First-principles data

PBEsol + harmonic transition-state theory on rescaled RPBE geometries and vibrations predicts that Br migration by the interstitial mechanism in Ni (Fm-3m) (ferromagnetic, under 1 bar each of HBr and H2, as if the solution stayed dilute and no compound formed) (remark: not checked against measurements; the small cell strains the interstitial, raising its energy; the small cell strains the saddle, raising its energy) has a common logarithm of the permeability coefficient in atoms per metre per second at 100 °C of -81.3, a common logarithm of the permeability coefficient in atoms per metre per second at 400 °C of -37.5 and a common logarithm of the permeability coefficient in atoms per metre per second at 800 °C of -17.1.

r2SCAN + harmonic transition-state theory gives interstitial P (Pᵢ) diffusion in aluminium (Al) (Fm3̄m, cubic) (p(PH₃) = p(H₂) = 1 bar, assuming a dilute solution and no compound formation) (remark: not checked against measurements; the barrier differs much at the rougher settings that chose the path) a common logarithm of the permeability coefficient in atoms per metre per second at 100 °C of -15.1, a common logarithm of the permeability coefficient in atoms per metre per second at 400 °C of 1.8 and a common logarithm of the permeability coefficient in atoms per metre per second at 800 °C of 9.7.

r2SCAN+rVV10 + harmonic transition-state theory on rescaled r2SCAN geometries and vibrations gives interstitial S (Sᵢ) diffusion in tantalum(III) nitride (TaN) (P6̄m2, hexagonal) (stable site: S in place of N, N pushed out, fastest path inside the (001) plane, 1 bar partial pressure of both H₂S and H₂, dilute, no compound forming) (remark: not checked against measurements; the small cell strains the interstitial, raising its energy; the small cell strains the saddle, raising its energy; a lower path may have been missed) a common logarithm of the permeability coefficient in atoms per metre per second at 100 °C of -139.7, a common logarithm of the permeability coefficient in atoms per metre per second at 400 °C of -68.7 and a common logarithm of the permeability coefficient in atoms per metre per second at 800 °C of -35.7.

RPBE + harmonic transition-state theory on rescaled r2SCAN geometries and vibrations predicts that interstitial P (Pᵢ) diffusion in trinickel silicide (Ni₃Si) (Pm3̄m, cubic) (kick-out path with P replacing Ni, in 1 bar PH₃ + 1 bar H₂, treated as a dilute solid solution with no compound precipitation) (remark: not checked against measurements; the small cell strains the interstitial, raising its energy; the small cell strains the saddle, raising its energy; one saddle of the network is mostly a move of host atoms, with an assumed prefactor; one hop wasn't confirmed by a DFT saddle, so a barrier may be higher) has a common logarithm of the permeability coefficient in atoms per metre per second at 100 °C of -18.0, a common logarithm of the permeability coefficient in atoms per metre per second at 400 °C of 0.2 and a common logarithm of the permeability coefficient in atoms per metre per second at 800 °C of 8.8.

RPBE + harmonic transition-state theory on rescaled r2SCAN geometries and vibrations gives N migration by the interstitial mechanism in RuTi (Pm-3m) (under 1 bar of N2, as if the solution stayed dilute and no compound formed) (remark: not checked against measurements) a common logarithm of the permeability coefficient in atoms per metre per second at 100 °C of -9.1, a common logarithm of the permeability coefficient in atoms per metre per second at 400 °C of 3.0 and a common logarithm of the permeability coefficient in atoms per metre per second at 800 °C of 8.7.

r2SCAN + harmonic transition-state theory predicts that interstitial P (Pᵢ) diffusion in AlTiN₂ (I4₁/amd, tetragonal) (resting configuration: P substituting for N, displaced N atom pushed off its site, maximum-diffusivity direction within the (001) plane, P_P2 = 1 bar, dilute solution assumed, no compound formed) (remark: not checked against measurements; the small cell strains the interstitial, raising its energy; the small cell strains the saddle, raising its energy; one saddle of the network is mostly a move of host atoms, with an assumed prefactor) has a common logarithm of the permeability coefficient in atoms per metre per second at 100 °C of -102.0, a common logarithm of the permeability coefficient in atoms per metre per second at 400 °C of -48.7 and a common logarithm of the permeability coefficient in atoms per metre per second at 800 °C of -24.0.

r2SCAN+rVV10 + harmonic transition-state theory on rescaled r2SCAN geometries and vibrations gives C migration by the interstitial mechanism in WSi2 (I4/mmm) (in the fastest direction, within the (001) plane, under 1 bar each of CH4 and H2, as if the solution stayed dilute and no compound formed) (remark: not checked against measurements) a common logarithm of the permeability coefficient in atoms per metre per second at 100 °C of -59.2, a common logarithm of the permeability coefficient in atoms per metre per second at 400 °C of -20.5 and a common logarithm of the permeability coefficient in atoms per metre per second at 800 °C of -2.2.

r2SCAN + harmonic transition-state theory predicts that interstitial Ar (Arᵢ) diffusion in elemental tantalum (Ta) (Im3̄m, cubic) (at 1 bar Ar, assuming a dilute solution and no compound formation) (remark: not checked against measurements) has a common logarithm of the permeability coefficient in atoms per metre per second at 100 °C of -110.4, a common logarithm of the permeability coefficient in atoms per metre per second at 400 °C of -54.4 and a common logarithm of the permeability coefficient in atoms per metre per second at 800 °C of -28.4.

RPBE + harmonic transition-state theory on rescaled r2SCAN geometries and vibrations gives interstitial F (Fᵢ) diffusion in moly disilicide (MoSi₂) (I4/mmm, tetragonal) (along the fastest axis, parallel to the (001) plane, HF and H₂ partial pressures of 1 bar each, dilute-solution approximation, compound formation neglected) (remark: not checked against measurements) a common logarithm of the permeability coefficient in atoms per metre per second at 100 °C of -60.7, a common logarithm of the permeability coefficient in atoms per metre per second at 400 °C of -25.7 and a common logarithm of the permeability coefficient in atoms per metre per second at 800 °C of -9.3.

r2SCAN+rVV10 + harmonic transition-state theory on rescaled r2SCAN geometries and vibrations predicts that interstitial Ar (Arᵢ) diffusion in platinum dialuminide (PtAl₂) (Fm3̄m, cubic) (Ar replacing Pt at rest, the Pt atom kicked out, gas reference Ar at 1 bar, dilute, no compounds formed) (remark: not checked against measurements; the lowest interstitial has a host atom off its site, which may take a high barrier to reach; in the undisturbed crystal it would dissolve less, bind to vacancies much more strongly and perhaps move faster; the saddle has a very soft mode, so its vibrations are rough; one saddle of the network is mostly a move of host atoms, with an assumed prefactor; reaching this path from the most stable site may cost more) has a common logarithm of the permeability coefficient in atoms per metre per second at 100 °C of -70.0, a common logarithm of the permeability coefficient in atoms per metre per second at 400 °C of -31.6 and a common logarithm of the permeability coefficient in atoms per metre per second at 800 °C of -13.7.

r2SCAN+rVV10 + harmonic transition-state theory on rescaled r2SCAN geometries and vibrations gives O migration by the interstitial mechanism in Ti3SiC2 (P63/mmc) (at rest O takes a site of C and pushes that atom out, in the fastest direction, within the (001) plane, under 1 bar of O2, as if the solution stayed dilute and no compound formed) (remark: not checked against measurements; the lowest interstitial has a host atom off its site, which may take a high barrier to reach; reaching this path from the most stable site may cost more; beyond the dilute limit, so only a formal value) a common logarithm of the permeability coefficient in atoms per metre per second at 100 °C of 39.1, a common logarithm of the permeability coefficient in atoms per metre per second at 400 °C of 29.6 and a common logarithm of the permeability coefficient in atoms per metre per second at 800 °C of 25.3.

RPBE + harmonic transition-state theory on rescaled r2SCAN geometries and vibrations gives interstitial S (Sᵢ) diffusion in zirconium(III) nitride (ZrN) (Fm3̄m, cubic) (resting configuration: S substitutes for N and expels it, in 1 bar H₂S + 1 bar H₂, ideal dilute solution without compound formation) (remark: not checked against measurements; the lowest interstitial has a host atom off its site, which may take a high barrier to reach; in the undisturbed crystal it would dissolve less, bind to vacancies much more strongly and perhaps move faster; the small cell strains the interstitial, raising its energy; the small cell strains the saddle, raising its energy; a lower path may have been missed) a common logarithm of the permeability coefficient in atoms per metre per second at 100 °C of -94.3, a common logarithm of the permeability coefficient in atoms per metre per second at 400 °C of -43.6 and a common logarithm of the permeability coefficient in atoms per metre per second at 800 °C of -19.9.

r2SCAN + harmonic transition-state theory predicts that F migration by the interstitial mechanism in IrSi (Pnma) (at rest F takes a site of Si and pushes that atom out, in the fastest direction, along [010], under 1 bar of F2, as if the solution stayed dilute and no compound formed) (remark: not checked against measurements; the barrier along one axis is at rougher settings; one hop wasn't confirmed by a DFT saddle, so a barrier may be higher) has a common logarithm of the permeability coefficient in atoms per metre per second at 100 °C of 3.8, a common logarithm of the permeability coefficient in atoms per metre per second at 400 °C of 9.7 and a common logarithm of the permeability coefficient in atoms per metre per second at 800 °C of 12.6.

r2SCAN+rVV10 + harmonic transition-state theory on rescaled r2SCAN geometries and vibrations predicts that interstitial N (Nᵢ) diffusion in trinickel aluminide (Ni₃Al) (Pm3̄m, cubic) (p(NH₃) = p(H₂) = 1 bar, assuming a dilute solution and no compound formation) (remark: not checked against measurements; run without spin, though r2SCAN would give the crystal moments; beyond the dilute limit, so only a formal value) has a common logarithm of the permeability coefficient in atoms per metre per second at 400 °C of 4.4 and a common logarithm of the permeability coefficient in atoms per metre per second at 800 °C of 12.0.

RPBE + harmonic transition-state theory on rescaled r2SCAN geometries and vibrations predicts that interstitial Cl (Clᵢ) diffusion in trimolybdenum silicide (Mo₃Si) (Pm3̄n, cubic) (p(HCl) = p(H₂) = 1 bar, assuming a dilute solution and no compound formation) (remark: not checked against measurements; one hop wasn't confirmed by a DFT saddle, so a barrier may be higher) has a common logarithm of the permeability coefficient in atoms per metre per second at 100 °C of -100.1, a common logarithm of the permeability coefficient in atoms per metre per second at 400 °C of -48.1 and a common logarithm of the permeability coefficient in atoms per metre per second at 800 °C of -23.9.

r2SCAN + harmonic transition-state theory gives I migration by the interstitial mechanism in Ti2N (P42/mnm) (in the fastest direction, along [001], under 1 bar each of HI and H2, as if the solution stayed dilute and no compound formed) (remark: not checked against measurements; the lowest interstitial has a host atom off its site, which may take a high barrier to reach; in the undisturbed crystal it would dissolve less, bind to vacancies more strongly and perhaps move faster; the small cell strains the interstitial, raising its energy; the small cell strains the saddle, raising its energy; one saddle of the network is mostly a move of host atoms, with an assumed prefactor; reaching this path from the most stable site may cost more) a common logarithm of the permeability coefficient in atoms per metre per second at 100 °C of -85.3, a common logarithm of the permeability coefficient in atoms per metre per second at 400 °C of -40.2 and a common logarithm of the permeability coefficient in atoms per metre per second at 800 °C of -19.2.